DFT results

## Ca3Pd7P4 (space group C2/m)
r2SCAN results
unscreened plasma energy of free electrons: 2.76 eV
least unscreened plasma energy over polarisations: 2.07 eV
lowest plasmon: 15.24 eV
sunlight absorbed by an opaque piece: 49 %
daylight through a 10 nm film: 34 %
width of hyperbolic range: 0.00 eV

## Li₃CeBr₆ (space group C2)
HSE06 results
calculated band gap: 4.8 eV

## Y₆Cu₁₁O₂₄ (space group P1̄)
r2SCAN results
formation energy: -1.9 eV per atom

## LiCaBrCl₂ (space group P2₁/m)
r²SCAN+rVV10 results
field gradient Vzz (Li): -0.084 ×10²¹ V/m²
field gradient's asymmetry (Li): 0.27
quadrupole coupling size (Li): 0.081 MHz
highest NQR line (Li): 0.041 MHz
field gradient Vzz (Ca): 0.16 ×10²¹ V/m²
field gradient's asymmetry (Ca): 0.30

## C₃₂H₂₈Br₂CuN₄ (space group P1̄)
r²SCAN+rVV10 results
electron density of states mass: 11 m_e
effective density of conduction states at 300 K: 9.1e+20 per cm³
distance to the next conduction band of its spin: 1.76 eV
distance to the conduction bottom of the other spin: 1.77 eV
hole density of states mass: 9.9 m_e
effective density of valence states at 300 K: 7.9e+20 per cm³

## LaMg₂VN₄ (space group Pmn2₁)
r2SCAN results
mean Bader charge (La): 1.89 e
mean Bader charge (Mg): 1.69 e
mean Bader charge (V): 1.96 e
mean Bader charge (N): -1.81 e

## Sc6FeBi2 (space group P-62m)
r2SCAN results
elastic constant (C11): 128 GPa
elastic constant (C12): 42.9 GPa
elastic constant (C13): 48.0 GPa
elastic constant (C33): 94.4 GPa
elastic constant (C44): 54.4 GPa

## PbAcO₂F (space group P2₁/m)
r²SCAN+SOC results
valence spin splitting: 0.00 meV
valence spin splitting coefficient α: 0.00 eV Å
conduction spin splitting: 0.00 meV
conduction spin splitting coefficient α: 0.00 eV Å

## Sn₅SbSe₇ (space group Cmcm)
r²SCAN+rVV10 results
plasma frequency: 2.15 eV
rms Fermi velocity: 3.57 ×10⁵ m/s
resistivity times mean free path: 42.2 ×10⁻¹⁶ Ω m²
lowest plasma frequency: 1.78 eV
highest plasma frequency: 2.52 eV
resistivity times mean free path along best axis: 32.4 ×10⁻¹⁶ Ω m²

## CaYPd₄In₂ (space group P6̄m2)
r2SCAN results
permittivity at 633 nm (ε1): -5.7
permittivity at 633 nm (ε2): 8.1

## MnPtHfO₆ (space group P4₂nm)
r²SCAN+U results
field gradient Vzz (Mn): 1.97 ×10²¹ V/m²
field gradient's asymmetry (Mn): 0.88
quadrupole coupling size (Mn): 15.7 MHz
highest NQR line (Mn): 4.23 MHz
field gradient Vzz (Hf): -12.5 ×10²¹ V/m²
field gradient's asymmetry (Hf): 0.89

## Rb₂SbBrCl₆ (space group P1̄)
r²SCAN+rVV10 results
electron density of states mass: 0.71 m_e
effective density of conduction states at 300 K: 1.5e+19 per cm³
distance to the next conduction band: 3.83 eV
hole mass: 1.9 m_e
hole density of states mass: 3.7 m_e
effective density of valence states at 300 K: 1.8e+20 per cm³

## VFe₂ (space group I4/mmm)
r2SCAN results
shear modulus: 96.1 GPa
Young's modulus: 240 GPa
Poisson ratio: 0.25
density: 7.33 g/cm³
hydrostatic bulk modulus: 158 GPa
universal anisotropy index: 0.07

## RhAuIn₂ (space group P4/mmm)
r2SCAN results
reflectance (450 nm): 51 %
reflectance (550 nm): 59 %
reflectance (633 nm): 59 %
reflectance (650 nm): 58 %

## Sm₄O₄Se₃ (space group Amm2)
r2SCAN results
shear modulus: 35.6 GPa
Young's modulus: 94.7 GPa
Poisson ratio: 0.33
density: 7.09 g/cm³
hydrostatic bulk modulus: 91.4 GPa
universal anisotropy index: 4.1
measured: Sm4O4Se3 (phase not stated): density 7.08 g/cm³ (directly measured density)

## Rb₃KCu₂F₉ (space group P3̄m1)
r2SCAN results
hole mass (in the ab plane): 39 m_e

## La₃NiPd (space group C2/m)
r2SCAN results
quadrupole coupling size (Pd): 161 MHz
highest NQR line (Pd): 47.5 MHz

## LaMg8Zn4 (space group I4/mmm)
r2SCAN results
absorption of a small sphere in water (400 to 700 nm): 10 μm²/μm³
absorption of a small sphere in water (700 to 1350 nm): 2.6 μm²/μm³

## NiPdTaTe₃ (space group P2₁/m)
r²SCAN+rVV10 results
absorption of a small sphere in water (400 to 700 nm): 12 μm²/μm³
absorption of a small sphere in water (700 to 1350 nm): 5.5 μm²/μm³

## Sr₃Co₂RuO₉ (space group P1)
r²SCAN+U results
elastic constant (C44): 42.2 GPa
elastic constant (C55): 61.3 GPa
elastic constant (C66): 66.7 GPa
elastic constant (C14): 16.1 GPa
elastic constant (C15): -6.7 GPa
elastic constant (C16): 4.5 GPa

## SnAs₂ (space group Pbam)
r²SCAN+rVV10 results
mean Bader charge (Sn): 0.70 e
mean Bader charge (As): -0.35 e

## Rb₂CeAs₂O₆ (space group P3̄m1)
r2SCAN results
nearest neighbours (As–O): 1.77 Å
nearest neighbours (Ce–O): 2.25 Å
nearest neighbours (Rb–O): 3.02 Å

## Ba₂Zn₃ (space group Cmce)
r2SCAN results
states at the Fermi level: 0.75 per eV per atom

## HfNi₁₅Sb₄ (space group P4/mmm)
r2SCAN results
formation energy: -0.2 eV per atom

## RbTmTe₄ (space group P4/nbm)
r²SCAN+rVV10 results
volume: 34 Å³ per atom

## Zr5TaN6 (space group C2/m)
r2SCAN results
shear modulus: 151 GPa
Young's modulus: 383 GPa
Poisson ratio: 0.27
density: 8.47 g/cm³
hydrostatic bulk modulus: 277 GPa
universal anisotropy index: 0.60

## YIr₂Si₄ (space group Pnma)
r2SCAN results
states at the Fermi level: 0.18 per eV per atom

## Ba₃PtIn (space group C2/m)
r2SCAN results
electrons per atom (filled shells, Ba 5p): 6.0
band centre from the Fermi level (filled shells, Ba 5p): -14.19 eV
electrons per atom (filled shells, Pt 5d): 9.5
band centre from the Fermi level (filled shells, Pt 5d): -2.90 eV
electrons per atom (filled shells, In 5s): 1.7
band centre from the Fermi level (filled shells, In 5s): -4.93 eV

## ZnGe₂F₆ (space group C2/c)
r²SCAN+SOC results
valence spin splitting: 0.00 meV
valence spin splitting coefficient α: 0.00 eV Å
conduction spin splitting: 0.00 meV
conduction spin splitting coefficient α: 0.00 eV Å

## Sr₂RhCu₃Sn₄ (space group P4̄m2)
r2SCAN results
formation energy: -0.4 eV per atom

## Al₃CrO₆ (space group R3)
r²SCAN+U shifted to the HSE06 gap results
onset of direct absorption at 1 per μm: 5.70 eV
calculated onset above band gap: 0.08 eV
onset of direct absorption at 10 per μm: 6.91 eV
direct absorption at 589 nm: 0.00 per μm
efficiency of an ideal solar cell 0.5 μm thick by direct absorption: 0.0 %

## Ba₂Ag₃Ga₄Al (space group P4̄m2)
r2SCAN results
nearest neighbours (Ag–Ga): 2.69 Å
nearest neighbours (Ga–Al): 2.69 Å
nearest neighbours (Ba–Ag): 3.48 Å